Simulation summary

* low-density non-crystalline InGaZnO4 (mass density 4.75 g/cm³), Ga atom (with a share of the trapped electrons; neighbours O at 1.83, 1.93 and 2.04 Å; nearest metal In at 2.81 Å; 1.52 Å from the defect) at an O vacancy (charge 0; the missing O was bonded to 1 In and 2 Ga; nearest metals Ga at 1.5 Å, In at 1.9 Å, Ga at 2.7 Å, Zn at 3.2 Å and Zn at 3.3 Å): r2SCAN (remark: not checked against measurements; a learned potential made the glass; with the core hole its sign may differ) initial-state Ga 1s binding-energy shift (relative to its element's mean in the defect-free film) 0.11 eV, initial-state Ga 1s binding-energy shift (relative to the same atom without the defect) -0.02 eV